Simulation summary

Task: estimate the r²SCAN result for monoclinic Au2BiGe2Sb in Pm (+1% uniaxial strain along [001]).
Answer: volume 22.8 Å³/atom

Task: estimate the PBEsol result for monoclinic Au2CdGeS2Se2 in C2.
Answer: volume 24.0 Å³/atom